Simulation summary

GGA-PBEsol predicts that Ga2Rh3La in P6/mmm, no. 191 has a magnetic moment per atom of 0.00 μB per atom.

r²SCAN gives GaNH2I2 in P212121, no. 19 (window: 120 400) a Raman shift of the strongest line from 120 to 400 cm⁻¹ of 221 cm-1, a differential Raman cross-section per unit volume of the most intense peak between 120 and 400 cm⁻¹ of 170.4 10⁻⁹ per cm and steradian, a combined scattering efficiency of all Raman peaks from 120 to 400 cm⁻¹ (longitudinal optical phonons omitted) of 269.4 10⁻⁹ per cm and steradian, a peak area of the strongest Raman mode in the 120–400 cm⁻¹ region normalized to the area of the entire spectrum of 15 % and a maximum zone-center phonon frequency without the nonanalytic correction of 3419 cm-1.

HSE predicts that PaBiBa2O6 in P21/c, no. 14 has a calculated band gap of 4.07 eV.

r²SCAN+rVV10 gives FLiBe in Cmcm, no. 63 (remark: without LO-TO splitting) a maximum zone-center phonon frequency (no LO-TO splitting) of 885 cm-1.

r²SCAN predicts that LiGe2N3 in Cmc21, no. 36 has a volumetric mass density of 4.88 g/cm³, an energy relative to competing phases of 69 meV atom⁻¹ and a cohesive energy E_c of 4.33 eV atom⁻¹.

r²SCAN predicts that sodium metavanadate in R-3, no. 148 has a volumetric mass density of 3.58 g/cm³, an energy relative to competing phases of 48 meV atom⁻¹ and a cohesive energy E_c of 5.31 eV atom⁻¹. Measurements on NaVO3 (β, metamunirite, Pnma) find a density of 2.877 g/cm³ (synthetic, specific gravity).

r²SCAN+rVV10 predicts that Rb2CaSnF6 in Fm-3m has a heat of formation of -3.15 eV atom⁻¹.

r²SCAN+rVV10 gives CdTl2Te2 in Cmc21, no. 36 an atomic volume of 35.2 Å3/atom.

r²SCAN predicts that LiCaAs in Pnma has an electron density-of-states effective mass of 1.19 m_0, an electron effective mass in the lightest direction of 0.33 m_0, a heaviest principal electron mass of 1.31 m_0, an energy separation to the next conduction band at the CBM of 0.54 eV, a valence-band DOS effective mass of 0.49 m_0 and a m_h* along the lightest direction of 0.23 m_0.

r²SCAN gives Sc4H7 in P-43m, no. 215 a heat of formation of -0.70 eV atom⁻¹.

r²SCAN+U predicts that gamma-manganese dioxide in C2/m, no. 12 has a calculated band gap of 1.16 eV. In the lab, MnO2 (β) shows a band gap of 0.26 eV (thermal gap from intrinsic conduction, intrinsic conductivity vs temperature).

r²SCAN predicts that NbInS2 in P-6m2, no. 187 has a ρ(300 K) for 8 nm × 8 nm wire from r2SCAN of 83.1 μΩ cm.

r²SCAN gives Ni2BaGe in Cmcm, no. 63 a heat of formation of -0.35 eV atom⁻¹.

r²SCAN predicts that Nb3C2S in R3m has a volumetric mass density of 7.30 g/cm³, an energy relative to competing phases of 48 meV atom⁻¹, a cohesive energy E_c of 7.07 eV atom⁻¹ and a density of states at the Fermi level of 0.29 per eV per atom.

r²SCAN predicts that copper disulfide in Pnnm, no. 58 has a calculated band gap of 0.00 eV. Experiment gives CuS2 (pyrite, Pa-3) a band gap of 0 eV (a metal, no gap).

GGA-PBEsol gives ZrGeSb in Pnma, no. 62 (wavelength: 633, thickness: 10) a minimum plasma energy over polarizations of 2.11 eV, a R(633 nm) of 46 %, a Q_LSP (−ε′/ε″) at 633 nm of 0.00, a CIELAB L* of 76, an a* of -2 and a b* component in CIE L*a*b* color space of -3.